Na<sub>2</sub>PtTe<sub>2</sub> (space group Cmc2<sub>1</sub>)
functional: hybrid DFT (HSE06)
computed bandgap energy: 1.4 eV

orthorhombic GaPd2Dy (space group #62)
functional: DFT (PBE)
D<sub>calc</sub>: 9.97 g/cc
energy above the convex hull of competing phases: -39 meV/atom
Fermi-level density of states: 0.58 per eV per atom

Zr2TiSi6 (space group Cmcm)
functional: DFT (r2SCAN)
heat of formation: -0.6 eV per atom

Hg<sub>3</sub>(AsO<sub>4</sub>)I (space group R3)
functional: HSE06+D3
atomic volume: 18 Å³/atom

KGaH2 (space group Cmcm)
functional: hybrid DFT (HSE06)
computed direct gap E<sub>g</sub>^dir: 1.80 eV

Th<sub>2</sub>Ni<sub>3</sub>IrGe<sub>4</sub> (space group P4mm)
functional: DFT (r2SCAN)
magnetization M: 0.0 μB per atom

NbF<sub>3</sub> (space group Ibam)
functional: DFT (r2SCAN)
largest site-resolved magnetic moment: 0.97 Bohr magnetons
μ_0M_s: 0.00 T
energy by which FM order is favored over the best competing order: -9.1 meV per magnetic atom

Mn2Be3Si (space group P63/mmc)
functional: DFT (r2SCAN)
K<sub>0</sub>: 138 GPa

Nb<sub>2</sub>AlN (space group P-3m1)
functional: DFT (r2SCAN)
heat of formation: -0.7 eV per atom

GdScAl2 (space group P4/mmm)
functional: DFT (r2SCAN)
magnetization M: 0.0 μB per atom

KCdAs (space group P-6m2)
functional: HSEsol
computed direct gap E<sub>g</sub>^dir: 0.46 eV
D<sub>calc</sub>: 4.22 g/cc
energy above the convex hull of competing phases: 52 meV/atom

La<sub>2</sub>SnO<sub>2</sub>S<sub>3</sub> (space group C2/m)
functional: DFT (PBE)
computed bandgap energy: 1.3 eV

TaBe<sub>2</sub>C<sub>2</sub> (space group P-3m1), spin-restricted
functional: DFT (PBE)
heat of formation: -0.3 eV per atom

TlSbSe<sub>2</sub> (space group P2<sub>1</sub>/m)
functional: hybrid DFT (HSE06)
computed bandgap energy: 1.0 eV
experiment: TlSbSe2 (monoclinic, P21): band gap = 0.82 eV (single crystal)

Cs<sub>5</sub>SeI<sub>3</sub> (space group P4/mmm)
functional: r2SCAN+rVV10
atomic volume: 48 Å³/atom

PbBiFeS<sub>4</sub> (space group Imm2)
functional: DFT (r2SCAN)
largest site-resolved magnetic moment: 3.47 Bohr magnetons
μ_0M_s: 0.00 T
energy by which FM order is favored over the best competing order: -392 meV per magnetic atom

TiOSe (space group R-3m)
functional: DFT (r2SCAN)
atomic volume: 16 Å³/atom

perovskite BaZrS3 (space group Pnma)
functional: r2SCAN+rVV10
magnetization M: 0.0 μB per atom

Zr<sub>4</sub>As<sub>3</sub> (space group I-43d)
functional: DFT (r2SCAN)
heat of formation: -1.2 eV per atom

HfFe<sub>4</sub>Si<sub>2</sub> (space group Pnnm)
functional: DFT (r2SCAN)
K<sub>0</sub>: 165 GPa

Li<sub>7</sub>Zr<sub>2</sub>N<sub>5</sub> (space group R3m)
functional: DFT (r2SCAN)
atomic volume: 10 Å³/atom

Sr<sub>6</sub>N<sub>3</sub>H<sub>2</sub>I (space group P-3m1)
functional: hybrid DFT (HSE06)
computed bandgap energy: 2.8 eV

NaSrBi (space group P-62m)
functional: r2SCAN+rVV10
D<sub>calc</sub>: 5.37 g/cc
energy above the convex hull of competing phases: -76 meV/atom
E<sub>coh</sub>: 2.79 eV per atom

Sr(OH)<sub>2</sub> (space group Pnma)
functional: DFT (PBE)
atomic volume: 12 Å³/atom